Computed values

R-stacked bilayer MoS2 halfway between the AbA BcB and AbA CaC stackings, under +2% biaxial strain, stacking listed bottom to top, anions in uppercase
functional: HSE06-D3(BJ) on r2SCAN+rVV10 geometries
remark: not checked against measurements; sensitive to the layer spacing, which this method didn't relax
relative energy with respect to AbA BcB stacking: 25.80 meV per unit cell

bilayer of MoSSe (S-Mo-Se from the bottom) midway between AbA BcB and AbA CaC stacking, stacking listed bottom to top, anions in uppercase
functional: r2SCAN+rVV10
remark: not checked against measurements
relative energy with respect to AbA BcB stacking: 17.65 meV per unit cell
interlayer distance between facing atomic planes: 3.290 Å
change in electrostatic potential from the bottom vacuum to the top vacuum: 1396.2 mV

R-stacked bilayer WSe2 halfway between the AbA BcB and AbA CaC stackings, stacking listed bottom to top, anions in uppercase
functional: RPA@PBEsol on r2SCAN+rVV10 geometries
remark: not checked against measurements; sensitive to the layer spacing, which this method didn't relax
relative energy with respect to AbA BcB stacking: 14.10 meV per unit cell

bilayer of H-WSTe (Te-W-S from the bottom) on MoSe2 in AbA AbA stacking, stacking notation starts at the bottom, capitals mark anions, common in-plane lattice imposed on the layers
functional: HSE06-D3(BJ) on r2SCAN+rVV10 geometries
remark: not checked against measurements; sensitive to the layer spacing, which this method didn't relax
relative energy with respect to AbA BcB stacking: 130.62 meV per unit cell

bilayer of WSSe (S-W-Se from the bottom) on MoSSe (Se-Mo-S from the bottom) midway between AbA BcB and AbA CaC stacking, stacking notation starts at the bottom, capitals mark anions, common in-plane lattice imposed on the layers
functional: LDA
remark: not checked against measurements
relative energy with respect to AbA BcB stacking: 19.23 meV per unit cell
interlayer distance between facing atomic planes: 3.010 Å
change in electrostatic potential from the bottom vacuum to the top vacuum: 20.3 mV

bilayer of WSSe (Se-W-S from the bottom) on MoSe2 in AbA AbA stacking, stacking notation starts at the bottom, capitals mark anions, common in-plane lattice imposed on the layers
functional: HSE06-D3(BJ) on r2SCAN+rVV10 geometries
remark: not checked against measurements; sensitive to the layer spacing, which this method didn't relax
relative energy with respect to AbA BcB stacking: 128.81 meV per unit cell

bilayer of MoSSe (Se-Mo-S from the bottom) on MoSe2 midway between AbA BcB and AbA CaC stacking, stacking notation starts at the bottom, capitals mark anions, common in-plane lattice imposed on the layers
functional: LDA
remark: not checked against measurements
relative energy with respect to AbA BcB stacking: 18.19 meV per unit cell
interlayer distance between facing atomic planes: 3.218 Å
change in electrostatic potential from the bottom vacuum to the top vacuum: -712.5 mV

parallel bilayer of H-MoTe2 midway between AbA BcB and AbA CaC stacking, under -1% biaxial strain, stacking listed bottom to top, anions in uppercase
functional: optB86b-vdW
remark: not checked against measurements; sensitive to the choice of valence shells
relative energy with respect to AbA BcB stacking: 20.87 meV per unit cell
interlayer distance between facing atomic planes: 3.618 Å

a parallel bilayer of MoSe2 in AbA AbA stacking, at +1% biaxial strain, sites lettered from the bottom, anions in capitals
functional: rev-vdW-DF2
remark: not checked against measurements; sensitive to the choice of valence shells
relative energy with respect to AbA BcB stacking: 79.74 meV per unit cell
interlayer distance between facing atomic planes: 3.786 Å

bilayer of H-WSTe (S-W-Te from the bottom) on WSe2 with its upper layer shifted 7/12 of the cell's long diagonal from AbA AbA stacking, sites lettered from the bottom, anions in capitals, strained to a common lattice, AbA BcB is at 1/3
functional: r2SCAN+rVV10
remark: not checked against measurements
relative energy with respect to AbA BcB stacking: 13.92 meV per unit cell
interlayer distance between facing atomic planes: 3.222 Å
change in electrostatic potential from the bottom vacuum to the top vacuum: 1448.6 mV

Janus WSSe (Se-W-S from bottom to top) on monolayer WSe2 with AbA CaC stacking, stacking notation starts at the bottom, capitals mark anions, common in-plane lattice imposed on the layers
functional: r2SCAN+rVV10
remark: not checked against measurements
relative energy with respect to AbA BcB stacking: -0.05 meV per unit cell
interlayer distance between facing atomic planes: 3.311 Å
change in electrostatic potential from the bottom vacuum to the top vacuum: -661.7 mV
rigid-layer shear (C) mode frequency: 14.0 1/cm
rigid-layer compressional mode frequency: 25.1 1/cm
Δne transferred from the lower to the upper layer: -1.29 ×10¹² cm⁻²

bilayer of WSSe (S-W-Se from the bottom) in AbA AbA stacking, stacking listed bottom to top, anions in uppercase
functional: HSE06-D3(BJ) on r2SCAN+rVV10 geometries
remark: not checked against measurements; sensitive to the layer spacing, which this method didn't relax
relative energy with respect to AbA BcB stacking: 135.07 meV per unit cell

parallel bilayer of WS2 on MoS2 midway between AbA BcB and AbA CaC stacking, stacking notation starts at the bottom, capitals mark anions, common in-plane lattice imposed on the layers
functional: LDA
remark: not checked against measurements
relative energy with respect to AbA BcB stacking: 17.75 meV per unit cell
interlayer distance between facing atomic planes: 3.060 Å
change in electrostatic potential from the bottom vacuum to the top vacuum: 35.3 mV

parallel bilayer of H-WTe2 on H-MoTe2 with its upper layer shifted 5/6 of the cell's long diagonal from AbA AbA stacking, sites lettered from the bottom, anions in capitals, strained to a common lattice, AbA BcB is at 1/3
functional: r2SCAN+rVV10
remark: not checked against measurements
relative energy with respect to AbA BcB stacking: 51.00 meV per unit cell
interlayer distance between facing atomic planes: 3.982 Å
change in electrostatic potential from the bottom vacuum to the top vacuum: 32.9 mV

a parallel bilayer of WS2 in AbA AbA stacking, at +4% biaxial strain, sites lettered from the bottom, anions in capitals
functional: rev-vdW-DF2
remark: not checked against measurements; sensitive to the choice of valence shells
relative energy with respect to AbA BcB stacking: 78.77 meV per unit cell
interlayer distance between facing atomic planes: 3.651 Å

bilayer of H-MoSTe (S-Mo-Te from the bottom) on MoSe2 in AbA AbA stacking, stacking notation starts at the bottom, capitals mark anions, common in-plane lattice imposed on the layers
functional: rev-vdW-DF2
remark: not checked against measurements; sensitive to the choice of valence shells
relative energy with respect to AbA BcB stacking: 88.43 meV per unit cell
interlayer distance between facing atomic planes: 3.676 Å